{"formula": "Pt₂NiCu₅", "sg": "Pbam", "case": "Cu_Pt× defect, 32-atom cell, from the pure elements", "xc": "DFT-HSE06", "remark": "doubtful: it includes the strain energy of another functional's geometry", "formation enthalpy [eV]": 0.60}
{"formula": "BaPdS₂", "case": "(110) film, about 11 Å thick, with Pb for the outermost Ba", "xc": "HSEsol", "theoretical direct band gap [eV]": 1.731}